DFT results

compound  symmetry  theory  mass density [g cm⁻³]  energy relative to competing phases [meV atom⁻¹]  DOS(EF) [per eV per atom]
Nb3O  R-3c  DFT-r2SCAN  8.23  140  0.62